Computed values

| Formula | Symmetry | System | Method | Remark | Result |
|---|---|---|---|---|---|
| model 2 of the SiO2/Si(001) interface | - | Si atom (bonded to 2 O at 1.62 Å, 1 N at 1.70 Å and 1 Si at 2.39 Å; bonded to the added N; 0.9 Å into the Si from the interface) at a regular Si-Si bond with added NH (charge 0; 1.4 Å into the Si from the interface) in a stack | r2SCAN ΔSCF on HSE06 geometries | atoms' shifts narrowly missed their lab check; one small model of the interface; the frozen core made Si's shifts 12% too large in test molecules | core-level Si 2p binding-energy shift (relative to the same atom without the defect) 0.39 eV |
| diamond cubic Si | Fd-3m, No. 227 | defect pair of the silicon self-interstitial and a substitutional indium atom (Si_i–In_Si), charge +1, atom: Si with 1 In at 2.49 Å and 9 Si at 2.59 to 3.00 Å, part of the defect | HSE06 ΔSCF on r2SCAN geometries | such values missed their lab check; one k-point can split like atoms by about 0.3 eV; the frozen core may make Si's shifts 10 to 20% too large | core-level Si 2p binding-energy shift (relative to the perfect crystal) 1.18 eV |
| SiO2 on the polar planes of SiC (4H polytype, model 3) | - | Si atom (bonded to 3 O at 1.66 to 1.76 Å and 2 C at 2.02 to 2.12 Å; bonded to the added C; 1.2 Å into the amorphous SiO2 from the interface at the C face (000-1) of 4H-SiC) at interstitial C (charge 0; 0.4 Å into the amorphous SiO2 from the interface at the C face (000-1) of 4H-SiC) in a stack | r2SCAN ΔSCF on HSE06 geometries | atoms' shifts narrowly missed their lab check; one small model of the interface; a lower structure may be missing; the frozen core made Si's shifts 12% too large in test molecules; not converged with the cell's size | core-level Si 2p binding-energy shift (relative to the same atom without the defect) -0.21 eV |